DFT results

| Formula | Symmetry | Case | Functional | Remark | Result |
|---|---|---|---|---|---|
| vanadium–palladium neutral-atom pair in isolation | - | lowest state identified, atoms colliding head-on, vs. initial relative kinetic energy | scalar-relativistic LDA | not checked against measurements | distance of closest approach (at 1 eV) 1.616 Å; distance of closest approach (at 3 eV) 1.551 Å; distance of closest approach (at 10 eV) 1.419 Å; distance of closest approach (at 30 eV) 1.246 Å; distance of closest approach (at 100 eV) 1.018 Å; distance of closest approach (at 300 eV) 0.805 Å |
| OH-terminated amorphous SiO$_{2}$ (4.1 OH nm⁻²) | - | trichloro(cyclopentadienyl)hafnium adsorbed on a full inhibitor layer of bis(dimethylamino)dimethylsilane (bound by SiMe2(NMe2)2 + H* → SiC4H12N* + C2H7N; 2.1 per nm²), less one molecule per cell,, surface cell area 1.45 nm², p = 10 Pa | transition-state theory on r²SCAN+rVV10 | not checked against measurements; one patch of a glass that a learned potential made; the reference layer relaxed to a lower form; the slab has a lower form; with estimated vibrations | log10 of the equilibrium fractional coverage by the intact molecule, ignoring reactions (250 °C) -7.9 |
| the reaction SiBr2(CH3)2* → SiBr(CH3)2* + Br* on Mo(110) | - | - | harmonic transition-state theory on optB88-vdW//rev-vdW-DF2 | the same calculation in rev-vdW-DF2 missed its lab check on barriers; the barrier may be too low, as DFT didn't follow the whole path | log10 of the forward rate constant in s⁻¹ (200 °C) 10.6; log10 of the forward rate constant in s⁻¹ (300 °C) 10.9; log10 of the forward rate constant in s⁻¹ (400 °C) 11.2; log10 of the backward rate constant in s⁻¹ (300 °C, per site at unit coverages) 8.2; log10 of the reaction probability per collision from the gas (300 °C) 0.0 |
| gas-phase dissociation Ge(allyl)Cl3 → Ge(allyl)Cl2 + Cl | - | - | r²SCAN-D4//ωB97X-D3(BJ) | not checked against measurements | bond dissociation energy at 0 K 3.84 eV |
| Ru(cod)(CO)3 adsorbed on Ru(0001) | - | cod: 1,5-cyclooctadiene | rev-vdW-DF2 | a ligand is bound by another atom than usual | zero-point energy change on adsorption -0.07 eV; net Bader charge on the adsorbate -1.05 e; work function change on adsorption (one adsorbate per 1.59 nm²) -0.74 eV; highest harmonic wavenumber of the adsorbate 3060 cm-1 |
| IGZO | P2/m | Cr$_\text{Ga}$ center, Ga/Zn order: rows, defect charge: 0, electron spin S: 3/2, approx. point group: Cs | r²SCAN on HSE06 geometries | - | net spin on all the Cr atoms 2.77 electrons; net spin on all the Ga atoms 0.03 electrons; net spin on all the In atoms 0.01 electrons; net spin on all the O atoms 0.18 electrons; net spin on all the Zn atoms 0.01 electrons |
| amorphous indium gallium zinc oxide with an atomic ratio of In:Ga:Zn = 1:1:2 | - | O atom (bonded to 2 Ga and 2 Zn; 3.09 Å from the defect) at an O vacancy holding one H (charge -1; as H on metal; the missing O was bonded to 1 In and 2 Zn; nearest metals Zn at 1.6 Å, Zn at 1.9 Å, In at 2.0 Å, Zn at 3.0 Å and Zn at 3.1 Å) | DFT (r2SCAN) | such values missed their lab check; a learned potential made the glass; it may ionize in a larger cell; metals trap two of the electrons, and in HSE06 such forms are almost never as stable as charge +1 | quadrupole coupling C_Q of ¹⁷O 2.80 MHz; field-gradient asymmetry η 0.08 |
| amorphous Al2O3 with 7.2 OH per nm² | - | bis(cyclopentadienyl)dihydridomolybdenum adsorbed on a full inhibitor layer of bis(dimethylamino)dimethylsilane (bound by SiMe2(NMe2)2 + H* → SiC4H12N* + C2H7N; 1.8 per nm²), 1.11 nm² cell | transition-state theory on r²SCAN+rVV10 | not checked against measurements; one patch of a glass that a learned potential made; the slab has a lower form; with estimated vibrations | Arrhenius activation energy of molecular desorption (250 °C) 0.48 eV; log10 of the prefactor of molecular desorption in s⁻¹ (250 °C) 17.0; log10 of the rate constant of molecular desorption in s⁻¹ (150 °C) 11.3; log10 of the rate constant of molecular desorption in s⁻¹ (250 °C) 12.5 |
| vacancy on an inner site of N in free-standing monolayer WSi2N4 | - | - | r²SCAN+rVV10 | - | most stable charge with Fermi level in mid gap 0.00 e |
| Cu | Fm-3m | B on Cu's site | r²SCAN + defect scattering theory | - | residual resistivity in the dilute limit 2.63 μΩ cm per at.% |
| atomic H adsorbed on Al/Ni-terminated NiAl(110) precovered with 1.8 Ni(Cp) per nm² | - | 1.64 nm² cell | rev-vdW-DF2 | - | shortest bond from adsorbate H to surface Ni 1.69 Å |
| TiSi2 | Fddd | free-standing 0.21 nm thick (001) film, with a the shortest axis and c the longest, 1 atomic layer | DFT (r2SCAN) | not checked against measurements; magnetic here, unlike the bulk, perhaps spuriously | excess energy over the bulk crystal (0 K) 1.574 eV/atom; excess energy per nominal surface area (0 K) 1.92 J/m² |
| zincblende aluminum phosphide | F$\bar{4}$3m | Zr$_\text{Al}$ center | hybrid DFT (HSE06) | a further charge may be stable; this method missed its lab check | highest stable charge 1 e; lowest stable charge 0.00 e |
| WF$_{2}$* → WF* + F* on W(110) | - | - | optB88-vdW//rev-vdW-DF2 | this method puts whole depositions too far uphill | reaction energy (each species adsorbed separately) 0.23 eV |
| CH$_{3}$CHC_ads → CH$_{2}$CHC_ads + H_ads on aluminum-terminated Al$_{3}$Ta(110) | - | - | optB88-vdW//rev-vdW-DF2 | not checked against measurements | reaction energy (each species adsorbed separately) 0.60 eV |
| monoclinic hafnium oxide | P2$_{1}$/c | Si$_\text{Hf}$ center, charge -1, spin 1/2, about C1 symmetry, nucleus: O with 3 Hf at 2.07 to 2.13 Å, 2.76 Å from the atom with the most spin | hybrid DFT (HSE06) | - | isotropic ¹⁷O hyperfine coupling a -45.5 MHz; axial ¹⁷O hyperfine coupling b (A∥ = a + 2b) -4.71 MHz; quadrupole coupling eQVzz/h of ¹⁷O 0.92 MHz; field-gradient asymmetry η 0.48; net spin on the atom (in its Voronoi cell) 0.052 electrons; net s spin on the atom (in its PAW sphere) 0.005 electrons |